{"formula": "vanadium gallium nitride V3Ga2N", "sg": "P4132, cubic", "xc": "r2SCAN+SOC", "heat of formation [eV atom⁻¹]": -0.69}
{"formula": "ScVO3", "sg": "Pnma", "xc": "r²SCAN", "heat of formation [eV atom⁻¹]": -3.23}
{"formula": "FrRbK2Cl4", "sg": "P2/m", "xc": "LAK", "remark": "doubtful: it includes the strain energy of another functional's geometry", "heat of formation [eV atom⁻¹]": -2.26}
{"formula": "scandium platinum tin germanide Sc8Pt6SnGe", "sg": "Fmm2, orthorhombic", "xc": "TM", "heat of formation [eV atom⁻¹]": -1.00}
{"formula": "Y3ScAg2", "sg": "P4/mmm", "xc": "PET-MAD-S 1.6 (machine-learned potential)", "heat of formation [eV atom⁻¹]": -0.19}
{"formula": "Cs2PbF6", "sg": "P-3m1", "xc": "r2SCAN+SOC", "heat of formation [eV atom⁻¹]": -2.63}
{"formula": "Ba3BiAsS8", "sg": "P3m1, trigonal", "xc": "GGA-PBEsol", "heat of formation [eV atom⁻¹]": -0.99}
{"formula": "indium aluminum gallium phosphide In6AlGa3P10", "sg": "Pm, monoclinic", "xc": "r²SCAN", "heat of formation [eV atom⁻¹]": -0.41}
{"formula": "scandium oxide ScO", "sg": "R-3m, rhombohedral", "xc": "HSE", "remark": "doubtful: it includes the strain energy of another functional's geometry", "heat of formation [eV atom⁻¹]": -3.04}
{"formula": "cesium strontium tin sulfide Cs2SrSn2S4", "sg": "C2/m, monoclinic", "xc": "r²SCAN", "heat of formation [eV atom⁻¹]": -1.28}
{"formula": "strontium gold copper germanide SrAuCuGe2", "sg": "I-4m2, tetragonal", "xc": "r2SCAN+SOC", "heat of formation [eV atom⁻¹]": -0.46}
{"formula": "MgGaAlSe2STe", "sg": "P1, triclinic", "xc": "HSE", "heat of formation [eV atom⁻¹]": -0.96}
{"formula": "Sc-Zn-Ga compound Sc3Zn7Ga2", "sg": "C2/m, monoclinic", "xc": "GGA-PBEsol", "heat of formation [eV atom⁻¹]": -0.32}
{"formula": "BiI2Br", "sg": "P1, triclinic", "xc": "HSE06+D3(BJ)", "heat of formation [eV atom⁻¹]": -0.88}
{"formula": "Pd-Ag compound Pd5Ag", "sg": "P4/mmm, tetragonal", "xc": "HSE", "remark": "doubtful: it includes the strain energy of another functional's geometry", "heat of formation [eV atom⁻¹]": -0.04}
{"formula": "La2HFCl4", "sg": "C2/m, monoclinic", "xc": "r2SCAN+D3(BJ)", "heat of formation [eV atom⁻¹]": -2.77}